We ran ωB97X-D3(BJ) on gaseous MoI4⁻ (quartet, anion of: molybdenum tetraiodide) and found that its shortest centre–ligand Mo–I bond distance is 2.604 Å, its longest centre–ligand distance r<sub>max</sub>(Mo–I) is 2.657 Å, its θ<sub>min</sub>(I–Mo–I) is 101 deg and its maximum I–Mo–I valence angle is 141 deg.